Calculated properties

With LDA, we obtain for a sheet of MoSeTe [#186] (1-layer) (remark: doubtful) an IP of 5.0 eV.
With r²SCAN, we obtain for a neutral aluminum-on-antimony antisite (site 2 of 5) in Ga₂Al₅As₂Sb₅ [#160] (42-atom simulation cell) an average outward relaxation of the first-neighbor shell around the defect of -0.066 Å and a largest displacement of a host atom of 0.104 Å.
Calculations on TaRh₂ (101) [#141] (thickness t = 7.6 Å) with HSE yield a D(E) averaged from about 0.2 eV below to about 0.2 eV above E_F of 0.498 states/eV per atom.
Calculations on HfZr2Ta3N6 [P3m1] with HISS yield a D(E) averaged from about 0.4 eV below to about 0.4 eV above E_F of 0.235 states/eV per atom.
With GGA-PBEsol, we obtain for HfZrC (112̄0) [#156] (thickness t = 8.2 Å) a surface formation energy of 2.5 J/m2.
Calculations on beryllium-site boron in Be₃ZnTe₄ [#215] (doped with 4.17% boron) with r²SCAN yield a theoretical max. energy gap near E_F of 1.752 eV and a theoretical HOMO-LUMO gap of 0.000 eV.
With GGA-PBEsol, we obtain for Sc5GaTe4 [I4/m] a D(E) averaged from about 0.2 eV below to about 0.2 eV above E_F of 0.494 states/eV per atom, a G_H of 38.71 GPa, an E_VRH of 97.81 GPa, an elastic modulus C11 of 140.7 GPa, an elastic modulus C12 of 38.42 GPa and an elastic modulus C13 of 21.74 GPa.
Calculations on HfTaGaC [#164] with SevenNet-0 (machine-learned potential) yield an incompressibility of 134 GPa.